Computed values

Li4AgNI2 [Immm, #71] by rev-vdW-DF2 -> formation energy from the elements -0.86 eV atom⁻¹